DFT results

When La$_2$MgAlSe$_5$ (space group Cmc2$_1$) is calculated with r2SCAN+rVV10, the ΔE$_f$ is -1.8 eV atom⁻¹.
When AuZnIn4 (space group P4/mmm) is calculated with r2SCAN meta-GGA, the absorption cross section per unit volume of a small sphere in water from 400 to 700 nm is 8.0 μm²/μm³ and the absorption cross section per unit volume of a small sphere in water from 700 to 1350 nm is 2.7 μm²/μm³.
When SrMoON$_2$ (space group P1) is calculated with r2SCAN meta-GGA, the n-type DOS effective mass is 2.6 m0, the 300 K effective density of conduction-band states N$_C$ is 1e+20 per cm³, the energy separation to the next conduction band is 0.32 eV, the m$_h$ is 1.3 m0, the hole density-of-states effective mass is 1.7 m0 and the VB effective density of states at 300 K is 5.3e+19 per cm³.
We ran r2SCAN meta-GGA on Ti4MnIr3 (space group I4/mmm) and found that its Im ε$_{inter}$ at ħω = 3 eV is 21 and its Im ε$_{inter}$ at ħω = 5 eV is 15.
We ran r2SCAN+U on Li$_5$Ni$_3$Sn$_2$O$_{10}$ (space group P$\bar{1}$) and found that its Sn-site V$_{zz}$ is -5.34 ×10²¹ V/m² and its electric field gradient asymmetry η at the tin nucleus is 0.95.
When Sr$_2$ZnGe$_2$O$_7$ melilite is calculated with r2SCAN meta-GGA, the average QTAIM charge of Sr is 1.67 e, the average QTAIM charge of Zn is 1.33 e, the average QTAIM charge of Ge is 2.39 e and the average QTAIM charge of O is -1.35 e.
When DyFeSi (space group P4/nmm) is calculated with r2SCAN meta-GGA, the net non-4f magnetic moment is 0.00 μB per formula unit.
We ran r2SCAN meta-GGA on Sc6Ge2BiSe3 (space group C2/m) and found that its bulk modulus B$_0$ is 76 GPa.
We ran r2SCAN meta-GGA on Fe$_4$IrGa (space group P4/mmm) and found that its saturation magnetisation μ_0M_s is 1.79 T and its spin polarisation P(E$_F$) is -33 %.
When Cu2HgSnSe2S2 (space group Fmm2) is calculated with r2SCAN meta-GGA, the rigidity modulus is 22.5 GPa, the Young's modulus (Y) is 60.6 GPa, the Poisson ratio (ν) is 0.34, the ρ$_{calc}$ is 6.05 g/cm³, the bulk modulus of elasticity is 64.7 GPa and the A$_U$ is 0.88.
When Hf$_3$CuAu$_2$Zn$_3$ (space group P$\bar{6}$2m) is calculated with r2SCAN meta-GGA, the average QTAIM charge of Hf is 1.74 e, the average QTAIM charge of Cu is -0.85 e, the average QTAIM charge of Au is -1.93 e and the average QTAIM charge of Zn is -0.17 e.
We ran HSE06 hybrid DFT on CsSbH$_2$Cl$_8$ (space group P$\bar{1}$) and found that its calculated VBM–CBM gap is 3.4 eV.
We ran r2SCAN meta-GGA on VO(AsO$_4$) (space group P2$_1$/c) and found that its B/G ratio is 1.09, its longitudinal wave speed c$_L$ is 5.04 km/s, its speed of sound (transverse waves) is 3.24 km/s, its average sound velocity is 3.55 km/s, its Debye temperature is 460 K and its minimum lattice thermal conductivity κ$_{min}$ is 1.2 W m-1 K-1.
We ran r2SCAN+rVV10 on CaLa$_6$Te$_8$ (space group Fm$\bar{3}$m) and found that its C11 is 130 GPa, its C12 is 12.3 GPa and its C44 is 14.1 GPa.
We ran r2SCAN+rVV10 on SrSnOSe (space group Pnma) and found that its m$_e$* is 0.64 m0.
When Ag2Au4Ga (space group Cmmm) is calculated with r2SCAN meta-GGA, the minimum Au–Ga interatomic distance is 2.62 Å and the minimum Ag–Au interatomic distance is 2.82 Å.
When Y$_4$SnPS$_2$ (space group P2/m) is calculated with r2SCAN meta-GGA, the plasma frequency is 3.66 eV, the rms electron group velocity at E$_F$ is 6.62 ×10⁵ m/s, the λ × ρ$_0$ is 24.9 ×10⁻¹⁶ Ω m², the lowest Drude plasma frequency is 3.60 eV, the ħω_p (max) is 3.75 eV and the ρλ product along the best axis is 24.2 ×10⁻¹⁶ Ω m².
We ran r2SCAN meta-GGA on CaAg$_4$In$_2$Ga (space group R$\bar{3}$m) and found that its reflection dip wavelength λ$_{dip}$ is 560 nm and its dip reflectance is 69 %.
When Fe$_2$Ni$_8$Pd (space group C2/m) is calculated with r2SCAN meta-GGA, the ΔE$_f$ is 0.0 eV atom⁻¹.
We ran r2SCAN meta-GGA on Li$_3$GdP$_2$ (space group P$\bar{3}$m1) and found that its m$_e$* is 0.37 m0.
We ran r2SCAN meta-GGA on ZrCuP (space group P4/nmm) and found that its real part of the dielectric constant at a wavelength of 633 nm is 4.2 and its imaginary part of the dielectric function at 633 nm is 20.
When the 119Sn Mössbauer spectrum of BaMg2Sn2 (space group P4/nmm) is calculated with r2SCAN meta-GGA, the site-averaged isomer shift δ$_{IS}$ (CaSnO$_3$ or SnO$_2$ reference) is 2.02 mm/s.
When Sr5MgGa4 (space group P4/mmm) is calculated with r2SCAN meta-GGA, the reflectivity (450 nm) is 59 %, the reflectivity (550 nm) is 63 %, the reflectivity (633 nm) is 64 % and the reflectivity (650 nm) is 64 %.
When K$_3$FeOs$_2$O$_9$ (space group P$\bar{3}$m1) is calculated with r2SCAN+U, the DOS at the Fermi level is 0.33 per eV per atom.